Computed values

| Crystal | System | Method | Remark | Hydrogen-to-deuterium isotope effect on the forward reaction rate at 125 °C | Hydrogen-to-deuterium isotope effect on the forward reaction rate at 400 °C | Reverse-rate isotope ratio, H over D, at T = 125 °C | Reverse-rate isotope ratio, H over D, at T = 400 °C |
|---|---|---|---|---|---|---|---|
| Si dangling bond (two O neighbors and one Si neighbor) near the interface between SiO2 and Si0.75Ge0.25(110) pseudomorphically strained to Si | 1.4 Å into the amorphous SiO2 from interface 1, total charge 0, reaction: Si-H + NH3 → Si-NH2 + H2 | r²SCAN + harmonic transition-state theory | one path at one site in one model; an end point may not be fully relaxed; more than one step, with one saddle converged; only H's modes are counted, with one too many at the saddle; no tunnelling; not checked against measurements | 2.7 | 1.6 | 1.2 | 1.2 |